1. potassium magnesium aluminum fluoride KMgAlF6 (#74): DFT (PBE) average volume per atom 14.2 Å³/atom
2. Mn9Ga7Ge4 (P4mm): r2SCAN meta-GGA ρ_calc 7.01 g cm⁻³, formation energy with respect to competing phases 50 meV atom⁻¹, cohesive energy per atom 3.37 eV/atom, DOS at E_F 0.39 per eV per atom
3. barium silver oxide BaAgO2 (#123): r2SCAN meta-GGA ΔH_f -1.52 eV/atom
4. Mg3MnS4 (Pm-3m): r2SCAN meta-GGA average volume per atom 17.5 Å³/atom
5. cesium silver zirconium telluride Cs2Ag2ZrTe4 (#21): DFT (PBE) magnetic moment 0.00 Bohr magnetons per atom
6. alpha-iron(III) fluoride, transition: Néel: r2SCAN+U fit to orders, Monte Carlo Néel temperature T_N from a fit to the energies of magnetic orderings 379 K [expt.: Néel temperature 362 K (Mossbauer spectroscopy)]
7. intermetallic Zr4CdZn2 (#65): r2SCAN meta-GGA computed electronic band gap 0.00 eV
8. CoTeSe (#10): r2SCAN meta-GGA ΔH_f -0.20 eV/atom
9. nickel dioxide (#58): r2SCAN meta-GGA average volume per atom 9.2 Å³/atom
10. intermetallic Li2Sm (#194): r2SCAN meta-GGA (remark: 4f moments left out) magnetic moment 0.00 Bohr magnetons per atom
11. LuHfTaO6 (P-6): HSE06 hybrid DFT computed electronic band gap 3.97 eV
12. Cs3RbPb4 (Pmn21): r2SCAN meta-GGA ΔH_f -0.38 eV/atom